DFT results

We ran r2SCAN+rVV10 on orthorhombic CsICl₂ in No. 62 and found that its mass density is 3.87 g cm⁻³, its decomposition energy (negative if stable) is -47 meV per atom and its atomization energy per atom is 2.59 eV atom⁻¹. When CsICl2 (R-3m) is measured, the density is 3.86 g/cm³.

We ran DFT-r2SCAN on Na5BiO5 in C2/m and found that its total magnetic moment per atom is 0.00 Bohr magnetons per atom.